Computed values

Co2 Ni5 Pt1 (space group I4/mmm) / vdW-DF-cx (remark: doubtful: it includes the strain energy of another functional's geometry) / mixing energy relative to Ni₃Co and Pt₃Co in the Pm-3m structure -8.702 meV/atom